Simulation summary

According to DFT-HSE06, W on the Ca site (W_Ca) in CaF₂ [Fm3̄m, cubic] has a distance between W and its nearest neighbor F in the +1 charge state of 2.09 angstrom and an off-centre displacement of the W atom at charge +1 of 0.00 angstrom.